Calculated properties

* *WF4 → *WF3 + *F over W(110): harmonic transition-state theory on RPBE//rev-vdW-DF2 log10 of the forward rate constant in s⁻¹ at 200 °C 5.3, log10 of the forward rate constant in s⁻¹ at 300 °C 6.6, log10 of the forward rate constant in s⁻¹ at 400 °C 7.5, 300 °C reverse rate constant per site at unit coverages, log10(k/s⁻¹) 4.1, log10 of the fraction of gas-phase collisions with the surface that lead to reaction at 300 °C 0.0
* In2O3 in the amorphous state, In atom (bonded to 5 O; 2.54 Å from the defect) at interstitial H (charge +1; as a hydroxyl; nearest metals In at 2.5 Å, In at 2.5 Å, In at 2.7 Å, In at 2.8 Å and In at 2.9 Å): r²SCAN (remark: not checked against measurements; a learned potential made the glass; without the cell's charged background, about 0.2 eV higher per unit of positive charge; with the core hole its sign may differ) In 1s binding energy shift in the initial-state approximation, relative to the In mean in the pristine film -0.13 eV, initial-state In 1s core-level shift (CLS) from the same atom's binding energy in the pristine structure 0.17 eV
* elemental rhodium (Rh) (No. 225), bismuth replacing rhodium at the 60-degree (1/2)⟨110⟩ dislocation, Burgers vector 1/2⟨110⟩, line along ⟨110⟩, glide plane (111), one defect per 8.0 Å of line: GGA-PBEsol nearest-neighbor distance of Bi at the dislocation core 2.67 Å, Loewdin partial charge of the bismuth atom at the dislocation core 0.07 e, lowest-energy site to core center distance 3.0 Å, ΔV/V (Voronoi) of its most favorable site in the clean core 7.3 %
* gaseous HfF2Cl2, name: dichlorodifluorohafnium: ωB97M-V//ωB97X-D3(BJ) ΔE_relax (cation, neutral geometry → cation geometry) -0.74 eV
* gas-phase reaction Ti(iBu)4 → Ti(iBu)3 + iBu: a collision-limit estimate on ωB97M(2)//PBE0-D3(BJ) (remark: not checked against measurements) upper-limit estimate of log10(k∞ / s⁻¹) at T = 200 °C -7.4, upper-limit estimate of log10(k∞ / s⁻¹) at T = 300 °C -2.4, upper-limit estimate of log10(k∞ / s⁻¹) at T = 400 °C 1.1
* the third transition state in the aqueous cleavage of the Ge-O bond of GeCl2(OH)-OGeH3 (a cluster model of GeO2) by HF, 3 further explicit waters, etchant at 1 mol/L, associative path; at this point: Ge-O breaks: B3LYP-D4/C-PCM (remark: the vibrations don't confirm a saddle) internuclear distance of the scissile Ge–O bond to the leaving group 3.445 Å, absolute value of the imaginary frequency 7 cm^-1
* clean ruthenium (0001) surface, reaction AlMe2(OiPr) → AlMe(OiPr)* + Me* (AlMe2(OiPr) = isopropoxodimethylaluminium) at a full inhibitor layer of bis(dimethylamino)dimethylsilane (bound by SiMe2(NMe2)2 → SiC6H17N2* + ½ H2; 1.9 per nm²), 1.57 nm² cell: rev-vdW-DF2//r2SCAN+rVV10 (remark: not checked against measurements; from a constrained structure, not a true saddle; the inhibitors move aside, over an unknown barrier; the top may be a constrained point on the way into the layer) transition-state energy relative to the separated reactants -0.28 eV
* N_O in amorphous In-Ga-Zn-O (In:Ga:Zn = 1:3:2), at an O site originally bonded to Ga at 1.87 Å, In at 2.07 Å, In at 2.07 Å, Fermi level at the conduction band minimum, against ½N2 and ½O2: r²SCAN (remark: a learned potential made the glass; not checked against measurements, and a related check on crystals missed; a single hole may be bound too weakly; one site in one model) charged-state formation energy (q = 0) 4.58 eV
* an isolated pair of neutral He and Os atoms, lowest electronic state found, relative to the separate atoms: scalar-relativistic r2SCAN (remark: not checked against measurements) potential energy of interaction with the atoms 0.1 Å apart 9339.2 eV, potential energy of interaction with the atoms 0.125 Å apart 6377.2 eV, potential energy of interaction with the atoms 0.15 Å apart 4549.8 eV, potential energy of interaction with the atoms 0.2 Å apart 2518.0 eV, potential energy of interaction with the atoms 0.25 Å apart 1530.5 eV, potential energy of interaction with the atoms 0.3 Å apart 1001.8 eV
* amorphous InGaZnO4 cooled from the melt at 3 K/ps, O atom (bonded to 3 In at 2.10 to 2.14 Å), defect-free, quenched sample 4: r2SCAN with semicore states (remark: such values missed their lab check; a learned potential made the glass) nuclear quadrupole coupling constant C_Q of ¹⁷O 4.22 MHz
* cubic yttrium sesquioxide (No. 206), Li at the Y position (Li_Y), on the 8a site with 6 O neighbours at a mean 2.28 Å: DD-RSH-CAM (remark: the host's gap may be too wide) ε(+2/+3) − Ev 1.47 eV, Ec − ε(+2/+3) 5.61 eV, ε(+1/+2) − Ev 2.11 eV, Ec − ε(+1/+2) 4.97 eV, ε(-2/-1) − Ev 2.60 eV, Ec − ε(-2/-1) 4.48 eV
* 4H-SiC (P63mc), interstitial H next to interstitial H, 4H polytype, charge -1, spin 1/2, about C1 symmetry, nucleus: H with 3 Si at 1.90 to 1.97 Å and 3 C at 2.00 to 2.12 Å, part of the defect and with the most spin: HSE (remark: this charge is never the stable one) ¹H isotropic hyperfine coupling constant 1004 MHz, ¹H dipolar hyperfine coupling T (A∥ = a_iso + 2T) -0.76 MHz, net spin within the atom's Voronoi cell 0.462 electrons, s-projected spin magnetization within the atom's PAW sphere 0.262 electrons, p contribution to the site's PAW-sphere spin magnetisation 0.002 electrons